Simulation summary

When a surface Al atom (bonded to 2 F and O, and to F of the adsorbate; level with the adsorbate-free surface's top heavy atom) beside reacted CF2 (split into CF (on Al and O) and F (on Al)) on amorphous Al2O3 with 7.2 F per nm² (coverage 0.90 per nm²) is calculated with PBEsol ΔSCF on r2SCAN+rVV10 geometries (remark: its lab check passed, but had no case like this; one small patch, and a learned potential made the glass; the surface is metastable, as it has a lower form; other products may be lower), the core-level Al 2p3/2 binding-energy shift (relative to the substrate's own line) is 0.13 eV.